AlCu3 [Pmmn, no. 59], C at a vacancy of Cu near Cu on Al's site, with b the longer of the a and b axes by GGA-PBEsol (remark: not checked against measurements) -> formation energy relative to that of interstitial C next to a vacancy of Al -0.29 eV